{"formula": "ZnCo3C", "sg": "Pm-3m", "case": "no spin", "xc": "PBEsol", "remark": "doubtful", "density of states within about 0.4 eV of the Fermi energy [states/eV per atom]": 0.971}
{"formula": "V2WMoS8", "sg": "Pmm2", "case": "+1.6% biaxial strain in the (010) plane", "xc": "r²SCAN", "density of states within about 0.4 eV of the Fermi energy [states/eV per atom]": 0.429}
{"formula": "stannite-type copper iron tin selenide", "case": "+1.5% biaxial strain in the (001) plane, other dimensions held", "xc": "r²SCAN", "density of states within about 0.4 eV of the Fermi energy [states/eV per atom]": 0.265, "maximum spin magnetic moment on a single atom [μ_B]": 3.226}
{"formula": "HfWTi2O8", "sg": "Pm", "xc": "LAK", "remark": "doubtful", "density of states within about 0.4 eV of the Fermi energy [states/eV per atom]": 0.398}
{"formula": "WMoS4", "sg": "Pm", "xc": "rev-vdW-DF2", "density of states within about 0.4 eV of the Fermi energy [states/eV per atom]": 0.311}
{"formula": "PbSi₆C₇", "sg": "R3m", "xc": "PBE", "density of states within about 0.4 eV of the Fermi energy [states/eV per atom]": 0.035}
{"formula": "Ru₂PtAg", "sg": "P3m1", "case": "+3% biaxial strain in the (0001) plane", "xc": "MS2", "density of states within about 0.4 eV of the Fermi energy [states/eV per atom]": 0.749}
{"formula": "ordered WNbS₀.₅Te₃.₅", "sg": "Cm", "xc": "r²SCAN", "remark": "doubtful", "density of states within about 0.4 eV of the Fermi energy [states/eV per atom]": 0.474}
{"formula": "ordered Ta₀.₅Nb₀.₅N", "sg": "P6̄", "case": "+3% uniaxial strain along [0001], other dimensions held", "xc": "r²SCAN", "density of states within about 0.4 eV of the Fermi energy [states/eV per atom]": 0.120}
{"formula": "Ti₂IrNiSi₂", "sg": "Pmn2₁", "xc": "PBEsol", "density of states within about 0.4 eV of the Fermi energy [states/eV per atom]": 0.641}
{"formula": "TiMo3Co8", "sg": "P-4m2", "case": "+2% biaxial strain in the (001) plane", "xc": "PBE", "density of states within about 0.4 eV of the Fermi energy [states/eV per atom]": 1.587, "spin polarization P close to the Fermi level [%]": -14.80, "maximum spin magnetic moment on a single atom [μ_B]": 0.658}
{"formula": "Ti₂Si₄C₅", "sg": "R3̄m", "xc": "rev-vdW-DF2", "density of states within about 0.4 eV of the Fermi energy [states/eV per atom]": 0.240}
{"formula": "LiFe₆Ge₄", "sg": "R3̄m", "case": "-0.75% biaxial strain in the (0001) plane", "xc": "PBEsol", "remark": "doubtful: the average over energy may be far from the value at the Fermi level itself, and can even change the other way", "density of states within about 0.4 eV of the Fermi energy [states/eV per atom]": 0.739, "spin polarization P close to the Fermi level [%]": -51.95}
{"formula": "ordered NbW₀.₅Mo₀.₅S₄", "sg": "Cm", "case": "-3.6% biaxial strain in the (100) plane, other dimensions held", "xc": "LDA", "remark": "doubtful", "density of states within about 0.4 eV of the Fermi energy [states/eV per atom]": 0.443}
{"formula": "ZrPt₃S₆Se₂", "sg": "P3m1", "xc": "GFN1-xTB (tight binding)", "remark": "doubtful: it relaxed to a cell whose proportions differ from the given one's by over 8%", "density of states within about 0.4 eV of the Fermi energy [states/eV per atom]": 0.407}
{"formula": "HfZr4TiN6", "sg": "Pm", "xc": "PBEsol", "density of states within about 0.4 eV of the Fermi energy [states/eV per atom]": 0.343}
{"formula": "In₈WSSe₆", "sg": "P3m1", "case": "at 0.5 GPa", "xc": "rVV10", "density of states within about 0.4 eV of the Fermi energy [states/eV per atom]": 0.321}
{"formula": "orthorhombic arsenic", "xc": "PBE+D3", "density of states within about 0.4 eV of the Fermi energy [states/eV per atom]": 0.093, "highest phonon frequency at q = 0 for the cell used in the calculation [cm⁻¹]": 253.2}
{"formula": "Ni9Al3C", "sg": "P4/mmm", "xc": "PBE", "remark": "doubtful: the average over energy may be far from the value at the Fermi level itself, and can even change the other way", "density of states within about 0.4 eV of the Fermi energy [states/eV per atom]": 0.643}
{"formula": "C14 ZrMn2", "sg": "P63/mmc", "case": "spins ferromagnetic", "xc": "PBE", "density of states within about 0.4 eV of the Fermi energy [states/eV per atom]": 1.282, "spin polarization P close to the Fermi level [%]": 11.76, "maximum spin magnetic moment on a single atom [μ_B]": 0.846}
{"formula": "Ti₄Pt₃NiSi₈", "sg": "Pm", "case": "-1% uniaxial strain along [001]", "xc": "r²SCAN", "density of states within about 0.4 eV of the Fermi energy [states/eV per atom]": 0.523}
{"formula": "CdNi₂O₄", "sg": "Fd3̄m", "xc": "LDA", "remark": "doubtful: the average over energy may be far from the value at the Fermi level itself, and can even change the other way", "density of states within about 0.4 eV of the Fermi energy [states/eV per atom]": 0.599, "spin polarization P close to the Fermi level [%]": 54.94}
{"formula": "ordered Ta₀.₅Nb₀.₅C", "sg": "P6̄", "case": "-2.4% biaxial strain in the (0001) plane", "xc": "LDA", "density of states within about 0.4 eV of the Fermi energy [states/eV per atom]": 0.494}
{"formula": "Pt₇PdGeSi₇", "sg": "Pm", "case": "+1.5% uniaxial strain along [001]", "xc": "rev-vdW-DF2", "density of states within about 0.4 eV of the Fermi energy [states/eV per atom]": 0.285}